{"compound": "triclinic C30H26Cu3N4O10", "space_group": "#2", "method": "r²SCAN+rVV10", "electron band mass [m_0]": 30.00}
{"compound": "monoclinic intermetallic V2Pd8Sn", "space_group": "#12", "method": "DFT-r2SCAN", "DOS(E_F) [per eV per atom]": 0.74}
{"compound": "trigonal FeO6SrTe", "space_group": "#163", "method": "r²SCAN+U shifted to the HSE06 gap", "computed absorption onset relative to the band gap [eV]": 0.12, "energy at which direct absorption first reaches 10 per micrometre [eV]": 1.91, "coefficient of direct absorption for 589 nm light [per μm]": 8.5, "ideal solar cell efficiency η (thickness L = 0.5 μm, direct absorption) [%]": 22.2}
{"compound": "orthorhombic nickel zinc boride (Ni12ZnB5)", "space_group": "#71", "method": "DFT-r2SCAN", "R at λ = 450 nm [%]": 58, "R at λ = 550 nm [%]": 60, "R at λ = 633 nm [%]": 62, "R at λ = 650 nm [%]": 62}